Computed values

At the HSE06 on r2SCAN geometries level, an O atom (bonded to 1 In, 1 Ga and 2 Zn; 2.46 Å from the defect) at interstitial H (charge +1; as a hydroxyl; nearest metals Zn at 2.4 Å, Ga at 2.6 Å, Ga at 2.6 Å, In at 3.1 Å and Zn at 3.2 Å) in low-density amorphous InGaZnO$_{4}$ (5.53 g/cm³) (remark: such values missed their lab check; a learned potential made the glass) shows a C_Q(¹⁷O) of -3.52 MHz.
At the HSE06 on r2SCAN geometries level, an O atom (bonded to 2 In and 2 Zn; 3.46 Å from the defect) at an O vacancy (charge 0; the missing O was bonded to 4 In; nearest metals In at 1.9 Å, In at 2.2 Å, In at 2.6 Å, In at 2.7 Å and Zn at 3.2 Å) in amorphous In-Ga-Zn-O (In:Ga:Zn = 2:1:1) (remark: such values missed their lab check; a learned potential made the glass) shows a C_Q(¹⁷O) of 2.19 MHz.
According to DFT (r2SCAN), an O atom (bonded to 2 In, 1 Ga and 1 Zn; 2.88 Å from the defect) at an O vacancy holding one H (charge +1; as H on metal; the missing O was bonded to 3 In; nearest metals In at 2.1 Å, In at 2.3 Å, In at 2.6 Å, In at 2.9 Å and In at 3.3 Å) in amorphous In-Ga-Zn-O (In:Ga:Zn = 5:1:6) (remark: such values missed their lab check; a learned potential made the glass) has a C_Q(¹⁷O) of -2.86 MHz and an electric field gradient asymmetry parameter of 0.78.
At the LAK on r2SCAN geometries level, an O atom (bonded to 2 In, 1 Ga and 1 Zn; 3.43 Å from the defect) at an O vacancy (charge 0; the missing O was bonded to 3 In; nearest metals In at 1.3 Å, In at 1.9 Å, In at 2.6 Å, In at 3.6 Å and Zn at 3.8 Å) in amorphous In-Ga-Zn-O (In:Ga:Zn = 3:1:2) (remark: such values missed their lab check; a learned potential made the glass) shows a C_Q(¹⁷O) of -3.73 MHz.
At the HSE06 on r2SCAN geometries level, an O atom (bonded to 2 In, 1 Ga and 1 Zn at 1.85 to 2.47 Å) in amorphous In-Ga-Zn-O (In:Ga:Zn = 1:3:2) (sample 3, generated by quenching, no defect introduced) (remark: such values missed their lab check; a learned potential made the glass) shows a C_Q(¹⁷O) of 4.90 MHz.